* BiSb$_3$Se$_2$Te$_4$, Ge incorporated on the Sb sublattice (site 2 of 3) in a sheet, substituted fraction x = 1/6: GGA-PBEsol lattice parameter a 4.145 Å, lattice parameter b 7.185 Å, vertical distance between the top and bottom atoms 7.130 Å, ⟨d$_{NN}$⟩ (dopant site, 6-fold coordination) 2.882 Å, change in the in-plane area per atom -1.794 %
* Ge2Sb2S5 (Cm): r²SCAN mean interatomic distance between antimony and its 6 nearest neighbouring atoms 2.769 Å
* ordered Zn$_{0.4}$Cd$_{0.6}$S$_{0.8}$Te$_{0.2}$ (I$\bar{4}$m2, No. 119): AM05 (remark: doubtful: the gap is so narrow that the bands may be inverted) effective mass of electrons 0.10 m0
* tetragonal ZrO$_2$ (100), 5.4 Å thick layer: GGA-PBE surface energy per unit area 1.6 J/m²; vs experiment: ZrO2 (tetragonal, P42/nmc): mean surface energy 0.9 J/m² (nanostructure, surface enthalpy, nanocrystalline samples, area from XRD crystallite size, oxide melt solution calorimetry)
* HfTi5N6 (C2/m), (100) surface, 13.6 Å film: optB88-vdW work function 3.4 eV
* TiAs (11$\bar{2}$0) (P6$_3$/mmc, No. 194), 9.0 Å thick layer: GGA-PBE (remark: doubtful: it includes the strain energy of another functional's geometry) surface energy per unit area 1.4 J/m²
* hexagonal close-packed Lu (11$\bar{2}$0), 10.5 Å thick layer: GGA-PBE surface energy per unit area 1.1 J/m²
* altaite (PbTe): GGA-PBE lattice parameter a 6.560 Å; vs experiment: a = 6.46 Å (cubic, 298 K)